Simulation summary

cubic indium oxide, Fe_In defect, charge +1, spin 2, on the In site with 6 O at a mean 2.19 Å, about C2 symmetry, nucleus: In with 6 O at 2.17 to 2.21 Å, 3.36 Å from the atom with the most spin, mean of 2 alike
functional: DD-PBE0 on HSE06 geometries
remark: the isotropic part lacks core polarization
A_iso(¹¹⁵In): 3.35 MHz
axial component of the ¹¹⁵In hyperfine tensor, (A∥ − a_iso)/2: 0.58 MHz

InGaZnO4 (IGZO) (space group P2/m, monoclinic), N_O-Al_Ga complex, Ga and Zn ordered in rows, charge +2, spin 1/2, on the O site with 2 Ga and 2 Zn at a mean 1.99 Å, about Cs symmetry, nucleus: In with 6 O at 2.13 to 2.23 Å, 3.02 Å from the atom with the most spin
functional: DD-PBE0 on HSE06 geometries
remark: the isotropic part lacks core polarization
A_iso(¹¹⁵In): -25.2 MHz
axial component of the ¹¹⁵In hyperfine tensor, (A∥ − a_iso)/2: -0.72 MHz